DFT results

compound  space group  method  result
monoclinic Na2Mn2CrO6  C2  HSE06  calculated lowest direct bandgap 3.06 eV
rhombohedral Ca2Pd3As  R-3m  r2SCAN  σ_abs/V for a small spherical nanoparticle in water at λ = 400–700 nm 26 μm²/μm³; σ_abs/V for a small spherical nanoparticle in water at λ = 700–1350 nm 6.0 μm²/μm³
rhombohedral Ac2SI2  R-3m  r²SCAN+rVV10  σ_abs/V for a small spherical nanoparticle in water at λ = 400–700 nm 24 μm²/μm³; σ_abs/V for a small spherical nanoparticle in water at λ = 700–1350 nm 19 μm²/μm³
orthorhombic Ni2PdPt  Cmmm  r2SCAN  reflectance at a wavelength of 450 nm 63 %; reflectance at a wavelength of 550 nm 68 %; reflectance at a wavelength of 633 nm 70 %; reflectance at a wavelength of 650 nm 71 %
1:2 ordered perovskite barium zinc tantalate  -  r²SCAN+SOC  SOC-induced valence-band spin splitting 0.00 meV; spin-splitting parameter α of the valence band 0.00 eV Å; conduction-band split-off energy 0.33 eV; CB spin splitting 0.00 meV; CB spin-splitting coefficient α 0.00 eV Å
cubic Cs2LiLuCl6  Fm-3m  r²SCAN+rVV10  highest Cl NQR frequency 5.09 MHz
monoclinic Ca2PCl  C2/c  r²SCAN+rVV10  average electron effective mass 0.47 m_0
rhombohedral TiSnS2  R-3m  r2SCAN  electronic DOS at the Fermi energy 0.57 per eV per atom
InAlS3  P21/m  r²SCAN+rVV10 shifted to the HSE06 gap  photon energy at which the direct absorption coefficient reaches 1 μm⁻¹ 3.08 eV; calculated absorption onset energy minus bandgap 0.29 eV; photon energy at which the direct absorption coefficient reaches 10 μm⁻¹ 3.67 eV; direct optical absorption coefficient α at λ = 589 nm 0.00 per μm; theoretical maximum power conversion efficiency of a 0.5 μm thick solar cell from direct absorption 3.8 %
trigonal Ba3HfSn2O9  P-3m1  r²SCAN shifted to the HSE06 gap  photon energy at which the direct absorption coefficient reaches 1 μm⁻¹ 4.75 eV; calculated absorption onset energy minus bandgap 0.41 eV; photon energy at which the direct absorption coefficient reaches 10 μm⁻¹ 5.61 eV; direct optical absorption coefficient α at λ = 589 nm 0.00 per μm; theoretical maximum power conversion efficiency of a 0.5 μm thick solar cell from direct absorption 0.0 %
orthorhombic Ba3PdAu3  Imm2  r2SCAN  mean atoms-in-molecules (AIM) basin volume for Ba 28.9 Å3; mean atoms-in-molecules (AIM) basin volume for Pd 26.8 Å3; mean atoms-in-molecules (AIM) basin volume for Au 34.4 Å3
orthorhombic BeHCl  Cmc21  HSE06  calculated energy band gap 6.81 eV
triclinic MgIn2(BO3)2  P-1  r2SCAN  elastic stiffness C44 35.0 GPa; elastic stiffness C55 27.2 GPa; elastic stiffness C66 49.3 GPa; elastic stiffness C14 15.3 GPa; elastic stiffness C15 -24.5 GPa; elastic stiffness C16 -10.9 GPa
tetragonal LaSc5Zn4  P4/mmm  r2SCAN  PDOS(E_F) of lanthanum 5d orbitals per eV per atom of La 1.26; PDOS(E_F) of lanthanum 4f orbitals per eV per atom of La 0.16; PDOS(E_F) of scandium 3d orbitals per eV per atom of Sc 1.17; PDOS(E_F) of zinc 3d orbitals per eV per atom of Zn 0.020
tetragonal TaRh9Sn2  P4/mmm  r2SCAN  real part of the dielectric function at 633 nm 1.5; imaginary part of the dielectric function at 633 nm 33
RbSbF5  P1  r2SCAN  V/N 18.1 A^3/atom